First-principles data

At the ωB97M-V/SMD//B3LYP-D4 with no outer waters level, [Ga(C<sub>2</sub>H<sub>4</sub>NO<sub>2</sub>)<sub>3</sub>](aq) (octahedral, singlet, ligand bound by 3 amine N and 3 carboxyl O; ligand, in any protonation state: glycinate) shows an intrinsic atomic orbital partial charge on gallium of 1.23 e, a mean intrinsic atomic orbital charge per glycinate ligand of -0.41 e and an IAO partial charge of the most positively charged hydrogen atom of 0.352 e.